Calculated properties

Compound & Case & Method & Remark & Singlet–triplet electronic energy gap (E$_{S}$ − E$_{T}$) [eV] \\
\hline
gaseous RuCl(CO)⁻ & triplet, anion of: carbonylchlororuthenium & ωB97M-V//ωB97X-D3(BJ) & the singlet is spin-contaminated, so the true gap is probably about twice this & 0.31 \\
gaseous ZrCl(NMe2) & name: chloro(dimethylamido)zirconium & ωB97M-V//ωB97X-D3(BJ) & the singlet is spin-contaminated, so the true gap may differ much; a ground state's spin is unsure & -0.02 \\
gaseous TeOF3⁺ & triplet, cation of: trifluorooxotellurium & B2GP-PLYP-D3(BJ)//ωB97X-D3(BJ) & a ground state's spin is unsure & 0.18 \\
gaseous NbH3 & name: niobium trihydride & ωB97M-V//ωB97X-D3(BJ) & the singlet is spin-contaminated, so the true gap is probably about twice this; a structure keeps a stray imaginary mode & 0.30 \\
gaseous GeI⁻ & triplet, anion of: iodogermylidyne radical & r2SCAN-D4//ωB97X-D3(BJ) & the singlet is spin-contaminated, so the true gap is probably about twice this & 0.21 \\
gaseous WOI2 & name: diiodooxotungsten & r2SCAN-D4//ωB97X-D3(BJ) & the singlet is spin-contaminated, so the true gap may differ much & 0.11 \\
gaseous Fe(CO)3(PH3) & name: tricarbonyl(phosphine)iron & ωB97M-V//ωB97X-D3(BJ) & a ground state's spin is unsure & 0.54 \\
gaseous Mo(NH2)3⁻ & triplet, anion of: triamidomolybdenum & PBE0-D3(BJ)//ωB97X-D3(BJ) & the singlet is spin-contaminated, so the true gap is probably about twice this & 0.50 \\
gaseous Se(SiH3)⁺ & triplet, cation of: (silyl)selenium & PBE0-D3(BJ)//ωB97X-D3(BJ) & the singlet is spin-contaminated, so the true gap is probably about twice this & 0.39 \\
gaseous CoCp(CO)(NH3) & name: ammine(carbonyl)(cyclopentadienyl)cobalt & ωB97M-V//ωB97X-D3(BJ) & a ground state's spin is unsure & 0.11 \\
gaseous Ta(OMe)2⁻ & triplet, anion of: dimethoxotantalum & r2SCAN-D4//ωB97X-D3(BJ) & the singlet is spin-contaminated, so the true gap is probably about twice this; a ground state's spin is unsure & -0.06 \\
gaseous V(OiPr)2⁺ & triplet, cation of: diisopropoxovanadium & PBE0-D3(BJ)//ωB97X-D3(BJ) & the singlet is spin-contaminated, so the true gap is probably about twice this & 0.34 \\
gaseous Sn(SH)⁻ & triplet, anion of: (sulfanyl)tin & r2SCAN-D4//ωB97X-D3(BJ) & the singlet is spin-contaminated, so the true gap is probably about twice this & 0.18 \\
gaseous Zr(SH)2 & name: bis(sulfanyl)zirconium & ωB97M-V//ωB97X-D3(BJ) & the singlet is spin-contaminated, so the true gap may differ much; a ground state's spin is unsure & 0.02 \\
gaseous ScBr & name: scandium monobromide & r2SCAN-D4//ωB97X-D3(BJ) & the singlet is spin-contaminated, so the true gap may differ much; a ground state's spin is unsure & 0.08 \\
gaseous RhHCl⁻ & triplet, anion of: chlorohydridorhodium & PBE0-D3(BJ)//ωB97X-D3(BJ) & the singlet is spin-contaminated, so the true gap is probably about twice this & 0.31 \\